Relaxed structures from a DFT study of a Si dangling bond (backed by two Si and one Ge, a model of the Pb1 centre) near the interface of SiO2 on Si0.75Ge0.25(001) strained to Si

They can include metastable forms and reference structures, such as a clean host or a free molecule. Learned potentials proposed many of the starting structures, and made any amorphous part.

A reaction's end (Ge20H6O69Si113, charge -1, net moment 1 μB), relaxed in HSE06:
208
Lattice="10.8886 0 0 0 10.8886 0 0.5327 0.1803 30.2467" pbc="T T T"
O 2.835 8.202 0.167
O 8.338 2.721 0.269
Si 1.681 7.109 0.625
Si 1.308 1.285 0.734
Si 4.426 4.133 0.659
Si 3.952 9.32 0.662
Si 7.266 1.577 0.789
Si 7.483 7.391 0.804
Si 9.169 9.117 0.776
Si 9.452 3.783 0.87
Si 2.838 5.428 1.869
Si 2.836 0.034 1.995
Si 8.34 5.528 1.999
Si 0.113 8.208 1.989
Si 5.598 8.211 1.966
Si 5.695 2.778 2.072
Si 8.306 10.857 2.114
Si 0.062 2.606 2.193
Si 4.223 1.413 3.335
Si 1.524 4.071 3.324
Si 4.219 6.791 3.279
Si 7.015 4.156 3.417
Si 9.716 6.816 3.395
Si 1.486 9.552 3.366
Si 6.871 9.556 3.423
Si 9.621 1.288 3.537
Si 2.89 2.767 4.712
Si 2.886 8.176 4.663
Si 8.312 8.194 4.709
Si 8.321 2.765 4.786
Ge 0.153 5.405 4.764
Ge 5.542 5.452 4.756
Ge 5.514 10.913 4.794
Ge 0.131 10.822 4.852
Ge 1.55 6.835 6.137
Si 4.161 9.501 6.148
Ge 1.533 1.404 6.157
Ge 6.94 1.416 6.182
Si 4.196 4.08 6.163
Si 9.669 4.059 6.187
Ge 6.961 6.851 6.154
Si 9.613 9.476 6.197
Si 5.547 2.76 7.547
Si 2.876 5.44 7.541
Si 8.312 5.425 7.518
Si 5.544 8.197 7.526
Si 11.003 8.151 7.524
Si 2.852 10.868 7.529
Si 8.297 10.881 7.541
Si 11.015 2.727 7.556
Si 4.185 1.383 8.863
Si 9.635 1.373 8.905
Si 1.519 4.065 8.887
Si 6.957 4.079 8.888
Si 4.203 6.835 8.901
Si 9.649 6.794 8.873
Si 1.482 9.507 8.874
Si 6.922 9.532 8.888
Si 8.294 8.159 10.204
Si 2.881 2.734 10.257
Si 8.298 2.743 10.276
Ge 5.568 5.431 10.272
Ge 10.999 5.399 10.257
Si 2.847 8.198 10.259
Ge 10.987 10.849 10.275
Ge 5.522 10.905 10.257
Si 9.589 9.464 11.632
Ge 1.528 1.364 11.661
Ge 6.89 1.414 11.695
Si 4.214 4.06 11.678
Si 9.648 4.059 11.687
Ge 1.512 6.79 11.664
Ge 6.971 6.829 11.68
Si 4.154 9.564 11.667
Si 11.027 2.712 13.021
Si 2.908 5.419 13.048
Si 10.925 8.103 12.991
Si 5.54 8.23 12.973
Si 8.221 10.808 12.969
Si 5.521 2.777 13.144
Si 8.326 5.421 13.073
Si 2.85 10.894 13.115
Si 9.603 1.281 14.225
Si 4.255 6.881 14.349
Si 1.411 9.428 14.299
Si 1.544 4.046 14.376
Si 6.864 9.518 14.402
Si 4.167 1.414 14.538
Si 6.965 4.128 14.476
Si 9.629 6.798 14.47
Si 10.879 10.743 15.565
Si 8.361 2.64 15.662
Si 2.796 8.15 15.68
Ge 11.079 5.405 15.774
Ge 5.758 5.735 15.818
Si 8.244 8.204 15.777
Si 3.003 2.966 15.916
Ge 5.565 10.909 15.879
O 1.041 0.854 16.328
Si 10.057 3.616 16.934
Si 7.287 1.158 17.118
Si 4.19 4.594 17.05
Si 1.799 6.562 17.09
Si 3.949 9.601 17.078
Si 9.39 9.744 17.054
Si 0.787 2.012 17.426
O 2.294 2.622 17.416
Ge 6.919 7.172 17.488
O 3.011 5.596 17.623
O 8.353 10.899 17.618
H 3.02 10.523 17.785
O 5.006 3.975 18.319
H 9.617 3.994 18.289
O 6.797 2.019 18.419
O 1.081 7.201 18.406
O 9.974 8.954 18.372
Si 5.327 8.564 18.605
O 11.183 1.275 18.78
Si 6.304 3.407 19.08
O 7.529 4.476 19.147
Si 10.616 7.674 19.133
O 9.575 6.421 19.188
Si 7.995 6.028 19.371
O 5.918 9.857 19.455
O 4.753 7.544 19.768
Si 10.906 1.271 20.36
O 5.819 3.113 20.579
O 11.036 8.163 20.618
O 9.32 1.209 20.737
O 0.652 2.625 20.936
Si 5.63 10.419 20.947
O 4.636 0.797 21.012
O 7.744 6.324 20.965
O 0.685 10.801 20.954
O 3.243 2.976 21.25
Si 4.569 7.685 21.373
Si 4.704 2.353 21.452
Si 10.921 9.455 21.576
O 7.029 10.907 21.563
O 1.591 4.981 21.658
O 3.049 7.275 21.733
Si 8.583 0.262 21.836
Si 1.776 3.362 21.816
O 4.927 9.215 21.781
O 9.341 9.723 21.83
O 5.538 6.705 22.206
Si 7.028 6.126 22.407
Si 2.332 6.093 22.567
O 6.978 4.569 22.869
O 5.213 2.539 22.978
O 0.769 9.176 22.976
O 8.732 0.943 23.284
O 1.529 2.841 23.32
O 3.471 5.272 23.367
O 7.737 6.966 23.598
O 1.337 6.725 23.662
Si 6.199 3.507 23.822
H 1.965 3.261 24.065
Si 0.666 8.101 24.17
O 10.026 7.789 24.502
Si 8.094 1.218 24.733
O 7.207 2.567 24.656
O 5.329 4.349 24.894
Si 3.923 5.13 24.899
Si 8.595 7.242 24.942
O 7.19 10.823 25.175
O 1.383 8.68 25.474
O 2.742 4.234 25.562
O 4.074 6.582 25.569
O 9.33 1.474 25.738
O 8.756 5.847 25.76
O 7.95 8.387 25.897
O 5.441 8.846 25.976
H 2.854 10.629 26.113
Si 6.883 9.577 26.175
O 0.769 2.708 26.408
Si 4.546 7.673 26.669
Si 2.149 9.465 26.661
Si 10.161 2.256 26.876
Si 2.041 3.59 26.87
O 9.366 3.634 27.212
Si 8.988 5.215 27.235
O 3.236 8.406 27.273
O 3.137 2.651 27.584
O 5.316 4.168 27.665
O 6.924 10.205 27.67
O 1.629 4.798 27.841
O 5.397 6.847 27.778
O 1.079 9.974 27.761
O 10.2 6.045 27.941
O 5.374 1.466 28.001
O 10.343 1.195 28.089
O 7.613 5.396 28.051
Si 4.584 2.847 28.273
Si 6.034 5.465 28.348
Si 6.161 0.255 28.754
Si 0.588 5.55 28.82
Si 11.033 10.79 28.803
O 9.943 9.773 29.44
O 1.399 6.744 29.537
H 7.734 7.326 29.617
O 5.119 10.215 29.568
O 7.231 0.963 29.721
O 4.427 3.16 29.849
O 10.912 4.481 29.874
O 5.788 5.38 29.948
H 2.398 2.429 30.031
O 1.004 0.388 30.068

A reaction's end (Ge20H6O69Si113, charge -1, net moment 1 μB), relaxed in HSE06:
208
Lattice="10.8886 0 0 0 10.8886 0 0.5327 0.1803 30.2467" pbc="T T T"
O 2.824 8.199 0.172
O 8.325 2.719 0.271
Si 4.411 4.128 0.642
Si 1.667 7.103 0.612
Si 3.943 9.321 0.649
Si 1.29 1.282 0.72
Si 7.251 1.571 0.775
Si 7.466 7.389 0.783
Si 9.157 9.115 0.76
Si 9.44 3.786 0.858
Si 2.826 5.426 1.86
Si 2.824 0.038 1.983
Si 8.324 5.533 1.987
Si 0.102 8.206 1.977
Si 5.589 8.21 1.957
Si 5.68 2.776 2.058
Si 8.296 10.857 2.103
Si 0.053 2.612 2.183
Si 4.212 1.411 3.33
Si 1.509 4.077 3.321
Si 4.209 6.787 3.269
Si 6.994 4.16 3.401
Si 9.704 6.816 3.386
Si 1.471 9.557 3.354
Si 6.858 9.559 3.416
Si 9.615 1.288 3.524
Si 2.878 2.769 4.714
Si 2.875 8.182 4.657
Si 8.302 8.198 4.715
Ge 5.51 0.033 4.79
Si 8.311 2.771 4.771
Ge 0.147 5.418 4.761
Ge 5.533 5.456 4.752
Ge 0.123 10.83 4.846
Ge 1.541 6.845 6.133
Si 4.154 9.511 6.141
Ge 1.519 1.407 6.157
Ge 6.934 1.428 6.171
Si 4.188 4.088 6.161
Si 9.66 4.068 6.172
Ge 6.946 6.852 6.152
Si 9.61 9.487 6.197
Si 5.549 2.771 7.547
Si 8.309 5.438 7.52
Si 2.87 5.456 7.545
Si 5.542 8.21 7.53
Si 11.007 8.165 7.533
Si 2.846 10.879 7.533
Si 8.293 10.904 7.541
Si 11.002 2.739 7.554
Si 4.183 1.395 8.86
Si 9.639 1.378 8.92
Si 1.493 4.087 8.882
Si 6.954 4.092 8.893
Si 4.205 6.842 8.91
Si 9.65 6.808 8.877
Si 1.481 9.521 8.891
Si 6.912 9.564 8.883
Si 2.865 2.754 10.235
Si 8.3 8.201 10.195
Si 8.297 2.752 10.288
Ge 10.998 5.426 10.276
Ge 5.582 5.451 10.283
Si 2.85 8.207 10.28
Ge 5.519 10.93 10.268
Ge 10.999 10.866 10.3
Ge 1.544 1.385 11.671
Ge 6.89 1.427 11.712
Si 4.195 4.082 11.652
Si 9.655 4.065 11.697
Ge 1.51 6.808 11.693
Ge 6.982 6.872 11.672
Si 9.597 9.481 11.654
Si 4.163 9.581 11.682
Si 11.049 2.73 13.036
Si 8.354 5.486 13.048
Si 10.931 8.121 13.035
Si 5.557 8.254 12.995
Si 8.226 10.83 12.993
Si 5.473 2.792 13.115
Si 2.915 5.428 13.064
Si 2.858 10.908 13.141
Si 9.64 1.282 14.226
Si 6.75 4.372 14.29
Si 1.409 9.459 14.35
Si 1.561 4.051 14.405
Si 4.225 6.933 14.354
Si 6.899 9.521 14.431
Si 9.681 6.764 14.517
Si 4.189 1.417 14.566
H 7.63 3.425 15.32
Si 10.889 10.789 15.61
Si 2.783 8.176 15.709
Ge 11.069 5.307 15.847
Ge 5.707 5.827 15.835
Si 8.296 8.191 15.792
Si 3.005 2.951 15.94
Ge 5.631 10.941 15.898
Si 8.796 2.488 15.987
O 1.026 0.955 16.315
Si 4.202 4.582 17.044
Si 1.805 6.536 17.096
Si 3.991 9.622 17.069
Si 9.428 9.72 17.102
Si 7.387 1.104 17.206
O 2.316 2.63 17.437
Si 10.053 3.788 17.415
Si 0.759 2.095 17.466
Ge 6.966 7.17 17.509
O 3.039 5.59 17.624
H 3.078 10.552 17.789
O 8.307 10.741 17.751
O 5.061 3.965 18.284
O 1.131 7.153 18.449
O 10.064 8.923 18.384
O 6.814 1.981 18.463
Si 5.352 8.565 18.604
O 0.355 1.188 18.774
Si 6.323 3.384 19.093
O 7.54 4.45 19.205
O 9.607 6.428 19.247
Si 10.675 7.649 19.171
Si 8.041 5.989 19.384
O 5.919 9.854 19.469
O 4.756 7.542 19.756
Si 10.918 1.243 20.34
O 5.787 3.103 20.579
O 9.326 1.167 20.711
O 11.088 8.155 20.654
O 0.632 2.613 20.92
O 4.634 0.775 21.041
O 7.754 6.323 20.97
Si 5.633 10.402 20.962
O 0.701 10.8 20.998
O 3.222 2.947 21.265
Si 4.569 7.669 21.36
Si 4.688 2.336 21.459
O 1.586 4.97 21.644
Si 10.942 9.45 21.603
O 7.036 10.883 21.58
O 3.049 7.262 21.723
Si 8.595 0.24 21.825
Si 1.75 3.348 21.802
O 4.935 9.191 21.792
O 9.356 9.702 21.847
O 5.529 6.676 22.191
Si 7.023 6.111 22.396
Si 2.33 6.079 22.55
O 6.982 4.556 22.866
O 5.201 2.534 22.985
O 0.773 9.175 23.017
O 8.742 0.942 23.27
O 1.485 2.848 23.314
O 3.467 5.258 23.356
O 7.709 6.955 23.603
O 1.341 6.706 23.656
Si 6.197 3.499 23.815
H 1.949 3.262 24.045
Si 0.659 8.07 24.178
O 10.018 7.747 24.494
Si 8.096 1.211 24.712
O 7.205 2.557 24.653
O 5.331 4.347 24.892
Si 3.924 5.123 24.884
Si 8.58 7.224 24.934
O 7.196 10.813 25.162
O 1.353 8.62 25.512
O 2.745 4.232 25.56
O 4.069 6.575 25.561
O 9.326 1.463 25.731
O 8.729 5.83 25.76
O 7.952 8.376 25.897
O 5.442 8.839 25.963
H 2.822 10.6 26.078
Si 6.886 9.568 26.157
O 0.763 2.704 26.4
Si 4.548 7.667 26.654
Si 2.138 9.439 26.657
Si 10.157 2.247 26.862
Si 2.036 3.584 26.856
O 9.361 3.621 27.214
Si 8.975 5.2 27.228
O 3.246 8.404 27.275
O 3.125 2.641 27.578
O 5.308 4.161 27.662
O 6.918 10.198 27.657
O 1.624 4.788 27.838
O 5.401 6.841 27.766
O 1.091 9.964 27.775
O 10.188 6.036 27.932
O 5.364 1.46 27.996
O 10.344 1.188 28.08
O 7.609 5.377 28.065
Si 4.572 2.84 28.261
Si 6.028 5.458 28.337
Si 6.156 0.247 28.735
Si 0.579 5.544 28.804
Si 11.026 10.781 28.794
O 9.929 9.764 29.426
O 1.387 6.741 29.526
H 7.72 7.331 29.595
O 5.114 10.21 29.559
O 7.224 0.955 29.709
O 4.41 3.153 29.841
O 10.905 4.482 29.87
O 5.771 5.38 29.94
H 2.377 2.414 30.004
O 0.972 0.376 30.081
